First-principles data

Formula  Case  Theory  Remark  Result
sinoite (Si$_{2}$ON$_{2}$)  palladium dopant on a silicon site  G0W0@r2SCAN + r2SCAN relaxation energies  less sure for a partly filled d or f shell; the host's gap may be too narrow; not converged with the cell's size; not checked against measurements  E(0/−1) - E$_{VBM}$ 2.38 eV; E(−1/−2) - E$_{VBM}$ 4.38 eV
substitutional Mn on the W site in freestanding 2H-WS$_{2}$ monolayer  -  r2SCAN+rVV10  such values missed their lab check  E(−1/−2) - E$_{VBM}$ 2.56 eV; E$_{CBM}$ - E(−1/−2) -0.58 eV; ε(-1/-2) − E$_{vac}$ -3.39 eV
monoclinic HfO$_{2}$  lithium dopant on a hafnium site, overall spin moment 1 μB when the defect charge is -2, 0 μB when it is -3  HISS  one charge is never the lowest (negative U); this method missed its lab check  E(−2/−3) - E$_{VBM}$ 2.02 eV; E$_{CBM}$ - E(−2/−3) 4.56 eV
m-ZrO$_{2}$  chromium dopant on a zirconium site, most stable geometry for each charge state  HSE06  not checked against measurements  E(0/−1) - E$_{VBM}$ 1.54 eV; linear pressure coefficient of ε(0/-1) − E$_{VBM}$ 7 meV/GPa; pressure coefficient of the depth of the (0/-1) charge transition level below the conduction band edge -11 meV/GPa
GaAs  titanium interstitial  DD-RSH-CAM  a lower state may be missing; spin-orbit coupling matters here, and is left out; less sure for a partly filled d or f shell; this method missed its lab check  E(+2/+1) - E$_{VBM}$ 0.70 eV; E$_{CBM}$ - E(+2/+1) 0.87 eV
β-Si$_{3}$N$_{4}$  boron dopant on a silicon site, most stable geometry for each charge state  r2SCAN  not checked against measurements  E(0/−1) - E$_{VBM}$ 0.34 eV; linear pressure coefficient of ε(0/-1) − E$_{VBM}$ -2 meV/GPa; pressure coefficient of the depth of the (0/-1) charge transition level below the conduction band edge 16 meV/GPa
interstitial O in a non-crystalline In-Ga-Zn mixed oxide (In:Ga:Zn = 1:1:2 by moles of metal)  site forming a peroxide in charge state 0, one O bonded to Ga (1.93 Å) and In (2.19 Å), the other to In (2.07 Å) and Zn (2.20 Å)  HSE06  a learned potential made the glass; not checked against measurements, and a related check on crystals missed; one site in one model  E(0/−2) - E$_{VBM}$ 1.58 eV
interstitial Ti inside the layer in free-standing monolayer 2H-WSe2  -  r2SCAN+rVV10 + SOC  the same atoms are lower as another defect; such values missed their lab check  E(+1/0) - E$_{VBM}$ -0.19 eV; E$_{CBM}$ - E(+1/0) 1.60 eV; ε(+1/0) − E$_{vac}$ -5.28 eV; E(0/−1) - E$_{VBM}$ 1.42 eV; E$_{CBM}$ - E(0/−1) -0.01 eV; ε(0/-1) − E$_{vac}$ -3.67 eV
B-Nb$_{2}$O$_{5}$  phosphorus dopant on a niobium site  r2SCAN with HSE06 band edges  the host's gap is unsure; the carriers probably lie mostly on the host's atoms  E(+2/0) - E$_{VBM}$ 1.48 eV; E$_{CBM}$ - E(+2/0) 2.58 eV
sellaite (MgF$_{2}$)  arsenic interstitial  G0W0@r2SCAN + r2SCAN relaxation energies  a lower state may be missing; an unsure finite-size correction; the host's gap may be too narrow; not converged with the cell's size; not checked against measurements  E(+3/+2) - E$_{VBM}$ 4.96 eV; E(+2/+1) - E$_{VBM}$ 6.33 eV; E(−2/−3) - E$_{VBM}$ 10.57 eV
corundum (Al$_{2}$O$_{3}$)  magnesium dopant on an aluminum site, most stable geometry for each charge state  HSEsol  not checked against measurements  E(+1/0) - E$_{VBM}$ 0.22 eV; linear pressure coefficient of ε(+1/0) − E$_{VBM}$ -10 meV/GPa; pressure coefficient of the depth of the (+1/0) charge transition level below the conduction band edge 60 meV/GPa
one N atom replacing one O atom in amorphous In-Ga-Zn oxide (In:Ga:Zn atomic ratio 2:1:2)  original O-site coordination: 1 Zn + 2 In at 1.97, 2.04 and 2.09 Å, respectively  HSE06  a learned potential made the glass; not checked against measurements, and a related check on crystals missed; one site in one model  E(+1/−1) - E$_{VBM}$ 1.95 eV